According to PBEsol, the (111) surface of W in Im-3m (4.6 Å film) has a mean nearest-neighbour distance of 2.482 Å, a film thickness (nucleus to nucleus) of 3.132 Å and a minimum interatomic distance of 2.425 Å.